When BaGe(IO3)6 in R3 is calculated with r2SCAN meta-GGA, the dNN(I–O) is 1.80 Å, the dNN(Ge–O) is 1.88 Å and the dNN(Ba–O) is 2.80 Å.

We ran r2SCAN meta-GGA on LaCoNiGe2 in #119 and found that its dNN(Co–Ge) is 2.38 Å, its dNN(Ni–Ge) is 2.38 Å and its dNN(La–Ge) is 3.24 Å.

We ran r²SCAN+rVV10 on Rb3PaNp2Se6 in #12 and found that its dNN(Pa–Se) is 2.92 Å, its dNN(Np–Se) is 2.96 Å and its dNN(Rb–Se) is 3.40 Å.

When C12H4Br4O2 in #14 is calculated with r²SCAN+rVV10, the dNN(C–H) is 1.08 Å, the dNN(C–O) is 1.22 Å, the nearest-neighbour spacing d(C–C) is 1.35 Å and the dNN(C–Br) is 1.88 Å.